Relaxed structures from a DFT study of Mo on Si's site at the 30° Shockley partial in Si (Fd-3m)

They can include metastable forms and reference structures, such as a clean host or a free molecule. Learned potentials proposed many of the starting structures, and made any amorphous part.

The defect in the dipole's cell (MoSi575, charge -2, net moment 0.9 μB), relaxed in r2SCAN:
576
Lattice="20.5541 -18.8822 0.9265 19.5229 18.8822 -0.7957 0 0 15.3992" pbc="T T T"
Si 11.987 9.029 -0.319
Si 27.57 9.816 -0.262
Si 16.497 5.887 -0.154
Si 25.387 6.666 -0.168
Si 25.363 9.016 -0.183
Si 14.228 9.811 -0.21
Si 14.248 12.178 -0.194
Si 16.551 3.531 -0.083
Si 23.235 3.526 -0.061
Si 23.176 5.879 -0.122
Si 18.723 6.667 -0.124
Si 18.702 9.024 -0.143
Si 20.927 9.806 -0.137
Si 20.934 12.163 -0.111
Si 23.155 12.948 -0.135
Si 16.49 12.955 -0.124
Si 16.544 15.316 -0.055
Si 23.189 15.304 -0.07
Si 21.026 2.739 -0.04
Si 18.788 16.105 -0.025
Si 12.383 -0.413 0.146
Si 18.93 -0.398 0.091
Si 25.779 -0.364 0.106
Si 14.556 0.388 0.076
Si 21.139 0.386 0.079
Si 28.058 0.426 0.138
Si 19.059 -2.75 0.189
Si 12.428 -2.78 0.27
Si 25.796 -2.721 0.28
Si 28.085 -6.664 0.41
Si 10.289 -6.035 0.435
Si 10.287 -3.726 0.437
Si 30.311 -5.838 0.509
Si 30.316 -3.452 0.469
Si 8.05 -6.732 0.557
Si 5.875 -2.775 0.669
Si 32.58 -2.725 0.754
Si 5.949 -0.394 0.845
Si 3.783 0.407 0.935
Si 32.644 -0.387 1.104
Si 39.518 -0.408 1.068
Si 37.317 0.394 1.111
Si 4.061 2.762 1.159
Si 6.331 3.527 1.242
Si 6.376 5.892 1.319
Si 33.092 3.61 1.388
Si 30.865 2.88 1.467
Si 33.137 5.95 1.458
Si 8.625 6.647 1.517
Si 28.712 6.695 1.617
Si 28.694 9.038 1.636
Si 10.871 9.842 1.579
Si 9.187 -0.624 1.718
Si 10.95 2.692 1.679
Si 13.133 5.878 1.678
Si 26.512 5.884 1.744
Si 15.351 9.031 1.729
Si 24.253 9.797 1.75
Si 13.174 3.516 1.762
Si 26.567 3.531 1.803
Si 19.842 5.879 1.809
Si 15.364 6.668 1.755
Si 22.06 6.662 1.802
Si 22.036 9.015 1.785
Si 17.584 9.81 1.778
Si 24.252 12.146 1.772
Si 17.599 12.17 1.803
Si 19.83 12.953 1.822
Si 17.682 2.742 1.863
Si 24.365 2.74 1.862
Si 19.899 3.525 1.871
Si 19.879 15.311 1.892
Si 22.106 16.105 1.878
Si 15.606 -0.402 2.047
Si 22.302 -0.398 1.991
Si 11.248 0.367 2.042
Si 17.812 0.39 2.011
Si 24.517 0.386 1.963
Si 17.95 -16.117 2.081
Si 20.18 -15.321 2.071
Si 20.238 -12.961 2.146
Si 20.192 -3.533 2.121
Si 15.733 -2.755 2.135
Si 22.41 -2.751 2.129
Si 15.822 -12.153 2.19
Si 22.47 -12.175 2.166
Si 15.826 -9.805 2.224
Si 22.495 -9.811 2.199
Si 18.042 -9.023 2.191
Si 24.73 -9.025 2.247
Si 18.024 -6.671 2.182
Si 24.735 -6.655 2.231
Si 13.575 -5.907 2.244
Si 20.242 -5.887 2.175
Si 13.534 -3.554 2.196
Si 26.972 -3.465 2.233
Si 29.363 -0.182 2.171
Si 11.389 -9.067 2.345
Si 26.969 -5.845 2.308
Si 9.171 -2.884 2.328
Si 29.203 -2.579 2.335
Si 29.198 -9.854 2.403
Si 11.378 -6.728 2.37
Si 31.437 -6.659 2.466
Si 6.942 -5.958 2.498
Si 6.961 -3.619 2.543
Si 33.683 -5.896 2.642
Si 33.708 -3.526 2.694
Si 7.253 0.364 2.694
Si 35.975 -2.775 2.797
Mo 31.516 1.008 2.763
Si 2.709 -0.408 2.852
Si 0.516 0.398 2.899
Si 36.171 -0.413 3.009
Si 33.99 0.407 3.032
Si 7.477 2.704 3.15
Si 34.154 2.79 3.297
Si 32.029 6.701 3.41
Si 9.749 3.432 3.536
Si 29.817 3.593 3.489
Si 9.752 5.823 3.476
Si 29.813 5.933 3.53
Si 11.988 9.03 3.531
Si 11.987 6.649 3.577
Si 14.225 9.819 3.64
Si 27.582 9.807 3.579
Si 14.319 2.734 3.728
Si 27.655 2.739 3.74
Si 16.492 5.882 3.696
Si 23.184 5.878 3.723
Si 18.719 6.664 3.725
Si 25.396 6.668 3.673
Si 18.702 9.022 3.705
Si 25.369 9.019 3.663
Si 20.927 9.806 3.711
Si 14.24 12.19 3.657
Si 20.94 12.164 3.735
Si 23.164 12.949 3.712
Si 16.483 12.96 3.727
Si 21.031 2.739 3.804
Si 16.545 3.524 3.767
Si 23.24 3.524 3.78
Si 16.53 15.322 3.797
Si 23.211 15.307 3.774
Si 18.772 16.108 3.826
Si 18.968 -0.397 3.926
Si 25.581 -0.396 3.928
Si 21.175 0.387 3.908
Si 27.778 0.375 3.853
Si 21.268 -16.117 3.987
Si 16.859 -15.311 4.023
Si 23.512 -15.323 4.016
Si 19.066 -2.751 4.035
Si 14.448 0.385 3.954
Si 16.909 -12.956 4.101
Si 23.574 -12.964 4.093
Si 19.132 -12.173 4.08
Si 19.147 -9.816 4.113
Si 21.371 -9.033 4.12
Si 21.358 -6.676 4.108
Si 16.907 -5.895 4.109
Si 23.584 -5.896 4.138
Si 16.857 -3.542 4.058
Si 23.541 -3.539 4.074
Si 12.421 -2.776 4.127
Si 25.762 -2.745 4.113
Si 12.234 -0.43 4.05
Si 25.817 -12.188 4.16
Si 12.506 -9.847 4.238
Si 25.845 -9.82 4.185
Si 14.712 -9.036 4.16
Si 14.696 -6.686 4.157
Si 28.083 -9.037 4.3
Si 28.093 -6.656 4.257
Si 10.246 -5.915 4.291
Si 10.229 -3.554 4.3
Si 30.336 -3.447 4.295
Si 8.047 -6.728 4.404
Si 30.328 -5.835 4.361
Si 5.916 -2.794 4.51
Si 32.614 -2.738 4.638
Si 6.128 -0.431 4.632
Si 3.919 0.39 4.737
Si 39.454 -0.403 4.927
Si 32.88 -0.411 4.981
Si 37.246 0.398 4.98
Si 4.08 2.754 4.996
Si 30.774 0.503 5.065
Si 6.345 3.518 5.074
Si 6.385 5.887 5.159
Si 33.108 3.611 5.261
Si 33.128 5.949 5.323
Si 30.92 2.813 5.406
Si 8.631 6.647 5.362
Si 10.873 9.843 5.431
Si 10.924 2.678 5.544
Si 13.125 5.868 5.531
Si 28.707 6.692 5.478
Si 28.692 9.036 5.489
Si 13.16 3.5 5.616
Si 26.54 3.541 5.648
Si 26.502 5.892 5.597
Si 15.359 6.661 5.604
Si 22.062 6.661 5.646
Si 15.35 9.025 5.575
Si 22.035 9.014 5.632
Si 17.584 9.806 5.624
Si 24.252 9.794 5.597
Si 24.249 12.143 5.624
Si 17.602 12.167 5.646
Si 17.686 2.742 5.709
Si 24.345 2.741 5.718
Si 19.902 3.525 5.717
Si 19.844 5.879 5.655
Si 19.833 12.953 5.666
Si 19.885 15.311 5.73
Si 22.115 16.106 5.715
Si 17.836 0.39 5.831
Si 24.465 0.388 5.842
Si 17.931 -16.117 5.934
Si 20.165 -15.323 5.923
Si 15.639 -0.403 5.852
Si 22.265 -0.401 5.864
Si 28.82 -0.421 5.855
Si 20.229 -12.965 5.997
Si 15.818 -12.16 6.044
Si 22.46 -12.18 6.018
Si 22.483 -9.821 6.049
Si 18.038 -9.028 6.043
Si 18.019 -6.675 6.036
Si 20.237 -5.892 6.027
Si 13.54 -3.559 6.044
Si 20.185 -3.537 5.973
Si 15.738 -2.757 5.976
Si 22.402 -2.755 5.98
Si 11.099 0.348 5.992
Si 15.822 -9.811 6.077
Si 24.716 -9.043 6.099
Si 24.708 -6.683 6.079
Si 13.579 -5.911 6.085
Si 26.899 -3.538 6.079
Si 11.387 -9.073 6.166
Si 11.381 -6.735 6.169
Si 26.938 -5.898 6.156
Si 29.13 -2.738 6.166
Si 29.199 -9.852 6.251
Si 31.441 -6.658 6.321
Si 6.936 -5.961 6.349
Si 9.146 -2.873 6.305
Si 6.944 -3.623 6.421
Si 33.686 -5.896 6.509
Si 33.725 -3.527 6.579
Si 2.76 -0.405 6.642
Si 7.095 0.393 6.645
Si 35.984 -2.761 6.663
Si 0.561 0.397 6.697
Si 36.128 -0.394 6.907
Si 9.146 -0.62 6.96
Si 33.92 0.439 6.976
Si 7.449 2.723 7.019
Si 34.155 2.794 7.158
Si 9.745 5.83 7.329
Si 32.019 6.72 7.268
Si 9.735 3.442 7.391
Si 29.824 3.563 7.377
Si 29.816 5.917 7.388
Si 11.984 6.649 7.427
Si 11.989 9.028 7.38
Si 27.57 9.814 7.421
Si 16.499 5.885 7.543
Si 25.384 6.669 7.525
Si 25.362 9.017 7.513
Si 14.23 9.809 7.489
Si 14.253 12.177 7.506
Si 14.333 2.733 7.574
Si 27.641 2.765 7.579
Si 16.553 3.529 7.614
Si 23.226 3.526 7.634
Si 23.173 5.88 7.575
Si 18.724 6.666 7.573
Si 18.703 9.023 7.554
Si 20.927 9.805 7.56
Si 20.935 12.162 7.585
Si 23.155 12.947 7.562
Si 16.495 12.954 7.573
Si 16.553 15.314 7.642
Si 23.19 15.304 7.626
Si 21.019 2.738 7.658
Si 18.796 16.105 7.672
Si 21.278 -16.118 7.826
Si 12.387 -0.414 7.846
Si 18.926 -0.399 7.788
Si 25.581 -0.401 7.785
Si 14.561 0.387 7.776
Si 21.132 0.385 7.772
Si 27.766 0.416 7.755
Si 16.858 -15.315 7.887
Si 23.522 -15.327 7.854
Si 23.578 -12.968 7.936
Si 19.129 -12.175 7.932
Si 16.849 -3.539 7.91
Si 23.53 -3.541 7.927
Si 19.058 -2.752 7.887
Si 16.907 -12.959 7.956
Si 25.822 -12.197 8.005
Si 19.146 -9.818 7.964
Si 25.844 -9.828 8.033
Si 14.707 -9.034 8.012
Si 21.37 -9.035 7.971
Si 14.686 -6.684 8.009
Si 21.355 -6.678 7.959
Si 16.898 -5.893 7.961
Si 23.58 -5.899 7.989
Si 12.429 -2.781 7.969
Si 25.753 -2.753 7.971
Si 12.49 -9.817 8.092
Si 28.084 -6.665 8.11
Si 10.289 -6.036 8.132
Si 10.287 -3.727 8.135
Si 28.083 -9.044 8.151
Si 8.05 -6.733 8.247
Si 30.32 -5.842 8.213
Si 30.32 -3.454 8.163
Si 5.874 -2.773 8.363
Si 32.592 -2.712 8.504
Si 5.949 -0.392 8.537
Si 3.783 0.408 8.625
Si 39.542 -0.408 8.749
Si 37.351 0.396 8.792
Si 32.809 -0.363 8.929
Si 4.061 2.762 8.855
Si 6.331 3.527 8.94
Si 6.377 5.892 9.018
Si 33.107 3.611 9.123
Si 33.129 5.949 9.171
Si 8.626 6.646 9.217
Si 30.897 2.873 9.329
Si 28.692 6.728 9.308
Si 28.684 9.064 9.328
Si 10.874 9.839 9.28
Si 9.185 -0.623 9.416
Si 10.951 2.692 9.378
Si 13.135 5.877 9.377
Si 26.499 5.899 9.446
Si 15.355 9.025 9.426
Si 24.251 9.798 9.447
Si 13.175 3.515 9.461
Si 26.539 3.546 9.508
Si 19.842 5.879 9.509
Si 15.367 6.664 9.452
Si 22.06 6.662 9.5
Si 22.035 9.015 9.483
Si 17.587 9.808 9.475
Si 24.251 12.148 9.47
Si 17.603 12.167 9.5
Si 19.834 12.951 9.52
Si 17.681 2.741 9.564
Si 24.342 2.744 9.566
Si 19.898 3.524 9.572
Si 19.885 15.309 9.589
Si 22.111 16.104 9.576
Si 15.611 -0.401 9.749
Si 22.261 -0.402 9.707
Si 28.819 -0.38 9.713
Si 11.248 0.366 9.741
Si 17.82 0.39 9.716
Si 24.457 0.391 9.691
Si 17.961 -16.118 9.781
Si 20.186 -15.322 9.769
Si 20.238 -12.964 9.845
Si 20.183 -3.537 9.823
Si 15.735 -2.754 9.835
Si 22.399 -2.755 9.834
Si 15.819 -12.158 9.897
Si 22.468 -12.181 9.865
Si 15.822 -9.809 9.926
Si 22.487 -9.821 9.898
Si 18.039 -9.027 9.892
Si 24.72 -9.042 9.948
Si 18.019 -6.674 9.884
Si 24.71 -6.68 9.93
Si 13.575 -5.905 9.944
Si 20.236 -5.892 9.877
Si 13.535 -3.552 9.896
Si 26.899 -3.528 9.935
Si 11.386 -9.06 10.046
Si 26.94 -5.891 10.009
Si 9.17 -2.884 10.025
Si 29.124 -2.71 10.024
Si 30.889 0.614 9.955
Si 29.199 -9.854 10.104
Si 11.377 -6.723 10.07
Si 31.446 -6.662 10.167
Si 6.94 -5.955 10.189
Si 6.96 -3.616 10.239
Si 33.695 -5.903 10.347
Si 33.737 -3.536 10.411
Si 7.249 0.363 10.393
Si 36.007 -2.773 10.499
Si 2.719 -0.408 10.546
Si 0.531 0.397 10.591
Si 36.287 -0.417 10.711
Si 34.122 0.384 10.779
Si 7.476 2.703 10.849
Si 34.196 2.764 10.992
Si 32.028 6.72 11.117
Si 9.748 3.43 11.235
Si 29.789 3.722 11.216
Si 9.752 5.822 11.175
Si 29.786 6.031 11.235
Si 11.989 9.026 11.231
Si 11.987 6.647 11.276
Si 14.229 9.808 11.337
Si 27.573 9.828 11.274
Si 14.319 2.734 11.428
Si 27.654 2.771 11.431
Si 16.493 5.882 11.396
Si 23.179 5.881 11.427
Si 18.72 6.665 11.426
Si 25.389 6.674 11.379
Si 18.703 9.023 11.405
Si 25.365 9.025 11.364
Si 20.928 9.806 11.412
Si 14.25 12.174 11.355
Si 20.941 12.164 11.436
Si 23.165 12.949 11.412
Si 16.491 12.952 11.427
Si 21.026 2.74 11.509
Si 16.545 3.524 11.468
Si 23.232 3.527 11.488
Si 16.544 15.312 11.499
Si 23.212 15.307 11.475
Si 18.785 16.105 11.526
Si 18.97 -0.395 11.641
Si 21.178 0.389 11.637
Si 27.717 0.406 11.62
Si 21.276 -16.117 11.685
Si 16.88 -15.315 11.73
Si 23.518 -15.323 11.715
Si 19.067 -2.749 11.74
Si 12.234 -0.429 11.749
Si 25.541 -0.393 11.652
Si 14.448 0.385 11.654
Si 16.917 -12.958 11.803
Si 23.577 -12.964 11.793
Si 19.137 -12.173 11.78
Si 19.148 -9.816 11.813
Si 21.372 -9.033 11.821
Si 21.356 -6.676 11.81
Si 16.91 -5.891 11.811
Si 23.581 -5.896 11.841
Si 16.858 -3.539 11.76
Si 23.533 -3.539 11.78
Si 12.421 -2.774 11.826
Si 25.753 -2.743 11.828
Si 25.819 -12.189 11.861
Si 12.51 -9.831 11.94
Si 25.845 -9.821 11.886
Si 14.716 -9.027 11.862
Si 14.698 -6.678 11.857
Si 28.085 -9.039 12.002
Si 28.092 -6.659 11.959
Si 10.245 -5.91 11.99
Si 10.228 -3.549 11.999
Si 30.342 -3.45 12.004
Si 8.041 -6.713 12.1
Si 30.33 -5.838 12.056
Si 5.917 -2.796 12.21
Si 32.63 -2.73 12.333
Si 6.125 -0.433 12.335
Si 3.915 0.389 12.442
Si 30.949 0.606 12.42
Si 39.499 -0.408 12.632
Si 33.012 -0.399 12.69
Si 37.313 0.395 12.688
Si 4.08 2.753 12.698
Si 6.345 3.517 12.775
Si 33.14 3.61 12.946
Si 6.385 5.886 12.86
Si 30.937 2.872 13.034
Si 33.143 5.949 13.015
Si 8.63 6.646 13.062
Si 10.872 9.843 13.129
Si 10.923 2.678 13.244
Si 13.124 5.867 13.231
Si 28.685 6.753 13.182
Si 28.681 9.081 13.189
Si 13.159 3.5 13.316
Si 26.501 5.897 13.301
Si 15.359 6.66 13.304
Si 15.351 9.023 13.276
Si 22.035 9.015 13.334
Si 17.584 9.805 13.326
Si 24.251 9.796 13.301
Si 24.248 12.145 13.327
Si 17.686 2.744 13.412
Si 24.35 2.742 13.42
Si 19.902 3.527 13.422
Si 26.544 3.541 13.359
Si 19.843 5.881 13.358
Si 22.061 6.663 13.35
Si 17.603 12.166 13.35
Si 19.835 12.952 13.369
Si 19.887 15.31 13.435
Si 22.116 16.106 13.419
Si 29.023 -0.331 13.479
Si 17.833 0.392 13.538
Si 17.956 -16.119 13.637
Si 20.182 -15.32 13.623
Si 15.636 -0.401 13.554
Si 22.301 -0.395 13.591
Si 24.516 0.393 13.602
Si 20.237 -12.962 13.698
Si 15.828 -12.153 13.742
Si 22.467 -12.173 13.718
Si 22.491 -9.813 13.749
Si 18.044 -9.022 13.744
Si 18.024 -6.67 13.738
Si 20.242 -5.886 13.73
Si 13.54 -3.554 13.744
Si 20.191 -3.531 13.677
Si 15.738 -2.754 13.677
Si 22.411 -2.749 13.691
Si 11.097 0.347 13.691
Si 15.828 -9.804 13.776
Si 24.724 -9.031 13.799
Si 24.722 -6.667 13.779
Si 13.58 -5.905 13.786
Si 26.932 -3.502 13.782
Si 11.387 -9.06 13.867
Si 11.381 -6.725 13.869
Si 26.955 -5.872 13.855
Si 29.166 -2.68 13.859
Si 29.199 -9.854 13.952
Si 31.439 -6.657 14.021
Si 9.145 -2.872 14.006
Si 6.935 -5.961 14.055
Si 6.944 -3.623 14.124
Si 33.691 -5.909 14.196
Si 33.731 -3.549 14.264
Si 7.091 0.392 14.348
Si 35.99 -2.769 14.354
Si 2.761 -0.405 14.355
Si 0.562 0.396 14.418
Si 36.171 -0.405 14.588
Si 9.144 -0.62 14.661
Si 33.973 0.393 14.713
Si 7.448 2.722 14.72
Si 34.166 2.759 14.85
Si 29.81 3.624 14.977
Si 9.745 5.829 15.029
Si 32.033 6.729 14.957
Si 9.733 3.441 15.091
Si 29.821 5.96 15.053
Si 11.983 6.649 15.127
Si 14.331 2.734 15.274
Si 27.673 2.745 15.268
Si 21.281 -16.118 15.532
Si 16.857 -15.321 15.579
Si 23.524 -15.327 15.557
Si 23.579 -12.967 15.637
Si 19.133 -12.172 15.63
Si 16.85 -3.536 15.61
Si 23.565 -3.518 15.629
Si 16.912 -12.962 15.652
Si 25.822 -12.196 15.706
Si 19.153 -9.813 15.663
Si 25.845 -9.827 15.733
Si 14.712 -9.027 15.71
Si 21.377 -9.026 15.671
Si 14.689 -6.679 15.708
Si 21.371 -6.667 15.66
Si 16.901 -5.889 15.66
Si 23.6 -5.879 15.691
Si 12.497 -9.81 15.787
Si 28.08 -9.042 15.851
